| crystal | symmetry | case | method | remark | result |
|---|---|---|---|---|---|
| ZrHfO4 | P-4m2, tetragonal | under biaxial strain of +2% in the (001) plane | DFT-PBE | - | energy difference ΔE with respect to the unstrained lattice 14.64 meV per atom; average in-plane stress (tensile positive) 10.18 GPa |
| CuInSn2P4 | I-4, tetragonal | uniaxially strained by -1.2% along [001] | PET-MAD-S 1.6 (machine-learned potential) | - | energy difference ΔE with respect to the unstrained lattice 0.542 meV per atom; uniaxial normal stress (compression negative) -0.623 GPa |
| TaWTe8 | P422, tetragonal | uniaxially strained by -0.5% along [001] | SevenNet-0 (machine-learned potential) | doubtful: it relaxed to a cell whose proportions differ from the given one's by over 8% | energy difference ΔE with respect to the unstrained lattice 0.048 meV per atom; uniaxial normal stress (compression negative) -0.088 GPa |
| Cd3F2Br2Cl2 | Fmmm | +1% uniaxial strain along [001], other dimensions held | DFT (LDA) | - | energy difference ΔE with respect to the unstrained lattice 0.515 meV per atom; uniaxial normal stress (compression negative) 0.609 GPa |
| TaNbO5 | P21/m, monoclinic | +3.6% (001) biaxial strain, out-of-plane dimension fixed | DFT-PBEsol | - | energy difference ΔE with respect to the unstrained lattice 56.49 meV per atom; average in-plane stress (tensile positive) 17.14 GPa |
| LiMg14BiO16 | P4/mmm, tetragonal | under biaxial strain of -2% in the (001) plane | PET-OMat-S (machine-learned potential) | - | energy difference ΔE with respect to the unstrained lattice 7.607 meV per atom; average in-plane stress (tensile positive) -6.233 GPa |
| NaLiNb2O6 | R3, rhombohedral | under biaxial strain of +1.5% in the (11-20) plane | DFT-PBEsol | - | energy difference ΔE with respect to the unstrained lattice 1.902 meV per atom; average in-plane stress (tensile positive) 1.915 GPa |
| Nb2WMo2 | R-3m, rhombohedral | under biaxial strain of -3% in the (0001) plane | DFT (r2SCAN) | doubtful | energy difference ΔE with respect to the unstrained lattice 28.24 meV per atom |